[PET-OMat-S (machine-learned potential)] W2ScB6 (space group P6/mmm): bulk modulus B0 = 261 GPa
[r2SCAN] low quartz (silica): bulk modulus B0 = 38 GPa; vs measured: bulk modulus 38 GPa (quartz, 300 K)
[SevenNet-l3i5 (machine-learned potential)] Sn2ZrO6 (space group P-31m): bulk modulus B0 = 181 GPa
[PBEsol] ScSbO4 (space group Cmmm): bulk modulus B0 = 183 GPa
[PBEsol] CdSnSe2 (space group P4/mmm): bulk modulus B0 = 63 GPa
[PBEsol] Zn4Cu6VTa (space group I4/mmm): bulk modulus B0 = 152 GPa
[PBEsol] In7P4Sb3 (space group R3m): bulk modulus B0 = 53 GPa
[PET-MAD-S 1.6 (machine-learned potential)] ordered Sn0.2Ge0.2Si0.6 (space group R3m): bulk modulus B0 = 70 GPa
[PBEsol] In2GaAlSbP3 (space group P1): bulk modulus B0 = 67 GPa
[PBEsol] ordered In0.4Ga0.6Sb0.2As0.8 (space group R3m): bulk modulus B0 = 57 GPa
[PBEsol] ZrRbKClI3Br2 (space group P1): bulk modulus B0 = 10 GPa
[PBEsol] ZnTi3N2 (space group P63/mmc): bulk modulus B0 = 177 GPa
[r2SCAN] ordered K0.25Na0.25Li0.5BeSb0.25P0.75 (space group Cm): bulk modulus B0 = 48 GPa
[MACE-MPA-0 (machine-learned potential)] ordered ScIn0.75Ga0.25O3 (space group P-1): bulk modulus B0 = 147 GPa
[MACE-MPA-0 (machine-learned potential)] PbSnSeS (space group C2/m): bulk modulus B0 = 48 GPa
[PBEsol] GaPSSe3 (space group P1): bulk modulus B0 = 22 GPa
[PBEsol] Ti2CO (space group P-3m1): bulk modulus B0 = 235 GPa
[PET-MAD-S 1.6 (machine-learned potential)] La3CSb (space group Pm-3m): bulk modulus B0 = 63 GPa
[PBEsol] CuScOSe (space group P4/nmm): bulk modulus B0 = 102 GPa
[PBEsol] Sc3GaN (space group Pm-3m): bulk modulus B0 = 120 GPa
[HSE06] NiPt2Mo (space group P4/mmm): bulk modulus B0 = 261 GPa
[PBEsol] ordered Hf0.5Zr0.5Au (space group Pmmm): bulk modulus B0 = 141 GPa
[HSE06] RhIn2 (space group Cmc21): bulk modulus B0 = 96 GPa
[r2SCAN] La2TeH4 (space group R-3m): bulk modulus B0 = 65 GPa
[PBEsol] PtZn3 (space group P-6m2): bulk modulus B0 = 128 GPa
[PBEsol] Cu3Au4 (space group I4/mmm): bulk modulus B0 = 170 GPa
[PBEsol] Ir3Nb (space group Pm-3m): bulk modulus B0 = 349 GPa
[PBEsol] ZnMg3CsPAs2 (space group Pmm2) (remark: doubtful: the cell is unstable against strain in DFT): bulk modulus B0 = 32 GPa
[PBEsol] PbBe2S3 (space group P-3m1): bulk modulus B0 = 90 GPa
[PBEsol] ScYAlN3 (space group P-3m1): bulk modulus B0 = 203 GPa
[PET-OMat-S (machine-learned potential)] ordered Ta1.5Nb2.5Au (space group Amm2): bulk modulus B0 = 171 GPa
[PET-OMat-S (machine-learned potential)] Cu2CdSiS2Te2 (space group C2): bulk modulus B0 = 58 GPa